Simulation summary

According to r2SCAN meta-GGA, RuIr₃Sn₈ (Pm-3m) has a magnetic moment of 0.0 μB per atom.
At the r²SCAN+rVV10 level, NaCa2Ir2O7 (Cmc21) (remark: the magnetic order is undecided) shows a magnetic moment of 0.2 μB per atom.
At the MS2 level, PrNiB (P4/nmm) (remark: 4f moments left out) shows a magnetic moment of 0.0 μB per atom.
According to r²SCAN+rVV10, BaLa₃Ga₄ (Pmmn) has a magnetic moment of 0.0 μB per atom.
According to r²SCAN+rVV10, Ni2InSi2 (I4/mmm) has a magnetic moment of 0.0 μB per atom.
According to r²SCAN+rVV10, K4Ba8SbAs3O4 (P1) has a magnetic moment of 0.0 μB per atom.
At the r²SCAN+rVV10 level, Cs2UO4 (Cmmm) shows a magnetic moment of 0.0 μB per atom.
According to DFT (PBEsol), Zr₂Ta₃Hg₂C₄ (P-3m1) has a magnetic moment of 0.0 μB per atom.
According to r2SCAN meta-GGA, Pt₂AgAu₃ (Amm2) has a magnetic moment of 0.0 μB per atom.
At the r2SCAN meta-GGA level, Ta₆CN₂ (P-31m) shows a magnetic moment of 0.0 μB per atom.
At the rev-vdW-DF2 level, PtBr2F2 (Cmmm) shows a magnetic moment of 0.0 μB per atom.
According to r²SCAN+U, V₂SiO₄ (Fd-3m) has a magnetic moment of 0.0 μB per atom.
According to HSE06 hybrid DFT, ordered In₀.₅Al₀.₅I₂ (I-4) has a magnetic moment of 0.0 μB per atom.
At the HSEsol level, In₁₇TaSb₆S₃₆ (Pm) shows a magnetic moment of 0.0 μB per atom.
At the r2SCAN meta-GGA level, Si₇C₆ (P222₁) shows a magnetic moment of 0.0 μB per atom.
At the r2SCAN meta-GGA level, Li₅Ag₁₅Po₃ (P-3) shows a magnetic moment of 0.0 μB per atom.
According to r2SCAN meta-GGA, Ru₃GaGeAs (Amm2) has a magnetic moment of 0.0 μB per atom.
According to r²SCAN+rVV10, ScAlSe3 (Pnma) has a magnetic moment of 0.0 μB per atom.
At the r2SCAN meta-GGA level, Y₂Ru₃Ir (R-3m) (remark: the magnetic order is undecided) shows a magnetic moment of 0.0 μB per atom.
At the B3LYP level, PbCu₁₆Si₇O₂₄ (Pm) shows a magnetic moment of 0.0 μB per atom.
According to r²SCAN+U, Ca₁₂Cr₁₁TaO₄₈ (C222) (remark: the magnetic order is undecided) has a magnetic moment of 0.0 μB per atom.
According to r2SCAN meta-GGA, Ti₄Nb₂N₇ (P-3m1) has a magnetic moment of 0.0 μB per atom.
At the r2SCAN meta-GGA level, Sc₂ZrS₄ (I4/mmm) shows a magnetic moment of 0.0 μB per atom.
At the r2SCAN meta-GGA level, Th2CuAl (Amm2) (remark: the magnetic order is undecided) shows a magnetic moment of 0.2 μB per atom.
According to r2SCAN meta-GGA, Th4Ru3 (I-43d) has a magnetic moment of 0.0 μB per atom.
At the r2SCAN meta-GGA level, KPt₄CdB₂ (I-42m) shows a magnetic moment of 0.0 μB per atom.
According to r²SCAN+rVV10, AgBe₂AlO₄ (P-3m1) has a magnetic moment of 0.0 μB per atom.
According to r2SCAN meta-GGA, Ca3Pd4Pb13 (Pm-3n) has a magnetic moment of 0.0 μB per atom.
At the r2SCAN meta-GGA level, Hf₃Mo₆C₈ (P-31m) shows a magnetic moment of 0.0 μB per atom.
According to r²SCANh, CuZn₁₀GaS₁₂ (P31m) has a magnetic moment of 0.0 μB per atom.
At the HSEsol level, AlSi₂B₄O₅N₄(OH) (P-1) shows a magnetic moment of 0.0 μB per atom.
According to HSE06 hybrid DFT, CsNbTeO₆ (P4₁22) has a magnetic moment of 0.0 μB per atom.